Computed values

otherwise H-covered Si(001)-2×1, reaction CH3* + H* → CH4(g) (recombinative desorption) at neighbouring atoms of two dimers in one row (Si-CH3 and Si-H), 2.36 nm² cell
functional: HSE06-D3(BJ)//r2SCAN+rVV10
remark: r2SCAN+rVV10 missed its lab check on barriers; a state with two lone dangling bonds may have a lower, spin-polarized form
barrier height: 3.09 eV
E_b,rev referenced to the adsorbed products: 1.12 eV

a-Si3N4 with chemisorbed MoO2Br (NH2: 4.3 nm⁻², NH: 4.3 nm⁻², formed via N-H* + MoO2Br2 → N-MoO2Br* + HBr), reaction MoO2Br* + H2 → MoHO2* + HBr, simulation cell cross-section 1.16 nm²
functional: r2SCAN+rVV10
remark: not checked against measurements; its edge-sharing tetrahedra may be unusually reactive; one patch of a glass that a learned potential made; the precursor's own reaction is doubtful; the slab has a lower form
energy barrier with respect to the adsorbed state: 1.08 eV
transition-state energy relative to the separated reactants: 0.98 eV
overall reaction energy, separated reactants to separated products: 1.45 eV

a-SiO2 (4.1 OH/nm²), reaction aniline → NHPh* + H* (by N-H scission, opening one of the surface's Si-O bonds), simulation cell cross-section 1.45 nm²
functional: HSE06-D3(BJ)//r2SCAN+rVV10
remark: r2SCAN+rVV10 missed its lab check on barriers; one patch of a glass that a learned potential made; the slab has a lower form
energy barrier with respect to the adsorbed state: 1.81 eV
transition-state energy relative to the separated reactants: 0.65 eV

clean Si(001)-(2×1) apart from the reaction site, reaction H* + H* → H2(g) (recombinative desorption) at facing atoms of two dimer rows (Si-H and Ge-H), periodic surface cell, 2.36 nm²
functional: r2SCAN+rVV10
remark: this method missed its lab check on barriers; a bare dimer is flat rather than buckled in some state; a spin crossing wasn't calculated; a state with two lone dangling bonds may have a lower, spin-polarized form
barrier height: 2.26 eV

Ge(100)-(2×1), with one H on each dimer atom, reaction Ge-H* + Sn(NMe2)4 → Ge-Sn(NMe2)3* + HNMe2 (ligand exchange on a hydrogen-ended surface), 1.28 nm² cell
functional: rev-vdW-DF2//r2SCAN+rVV10
remark: not checked against measurements
activation energy with respect to the adsorbed reactant: 0.12 eV
transition-state energy relative to the separated reactants: -0.49 eV
E_b,rev referenced to the adsorbed products: 1.08 eV
energetic span of the reaction path, desorption included (largest rise from any state to a later one): 0.21 eV

bare TiN(100), reaction SiMe3(NMe2) → SiMe3* + NMe2* (SiMe3(NMe2) = (dimethylamino)trimethylsilane), 1.16 nm² cell
functional: r2SCAN+rVV10
remark: this method missed its lab check on barriers
energy barrier with respect to the adsorbed state: 1.25 eV
transition-state energy relative to the separated reactants: 0.04 eV

bare amorphous HfO2, etch step (*F)3(*O)2(*OH)HfF → the surface without it + HfF4(g) (HfF4 leaving; once the site has reacted with 4 HF), 1.19 nm² cell
functional: HSE06-D3(BJ)//r2SCAN+rVV10
remark: not checked against measurements; one patch of a glass that a learned potential made; the products lie above the transition state; the saddle covers only part of the step
activation energy barrier: 1.77 eV
effective barrier including desorption, defined as the largest rise from any state to a later state: 3.71 eV